DFT results

a collision-limit estimate on PBE0-D3(BJ) gives the gas-phase reaction Mo(iBu)Cl5 → MoCl5 + iBu (remark: not checked against measurements; at the collision or kT/h limit) a log10 of an upper bound on the high-pressure rate constant in s⁻¹ (200 °C) of 13.0 and a log10 of an upper bound on the high-pressure rate constant in s⁻¹ (300 °C) of 13.1.